Simulation summary

Crystal, System, Method, Remark, Result
"substrate-free HfO2 film 8 cation layers thick, cut parallel to the (110) plane of the monoclinic P21/c crystal", with 3 × (O replaced by NH) on each face per 38 Å² cell, r²SCAN+rVV10, the same calculation in HSE06 missed its lab check; sensitive to the arrangement of H; the k-mesh can miss a band edge, bulk-referenced ionization potential (average of the two surfaces) 5.38 eV
"freestanding ZrO2 membrane with (111) faces and 3 cation layers, derived from the centrosymmetric Pbcn polymorph", "indexed on a 5.0 × 5.6 × 5.2 Å cell, bare", HSE06 on r²SCAN+rVV10 geometries, "not checked against measurements; the Pbcn crystal isn't quite a minimum; the film left that phase as it relaxed, and what it became depends on the search; the k-mesh can miss a band edge", mean ionization potential (IP) of the top and bottom surfaces 7.84 eV; EA (average of both surfaces) 2.38 eV; calculated band-gap energy (counting any surface states) 5.45 eV
"slab model of the orthorhombic Pca21 Hf0.5Zr0.5O2 (010) surface (free-standing, 6 cation layers)", "polar axis c, Hf and Zr in alternate planes, with 1 H2O taken up on each face per 27 Å² cell", r²SCAN+rVV10, not checked against measurements; sensitive to the arrangement of H; the k-mesh can miss a band edge, mean ionization potential (IP) of the top and bottom surfaces 6.80 eV; EA (average of both surfaces) 2.33 eV; calculated band-gap energy (counting any surface states) 4.49 eV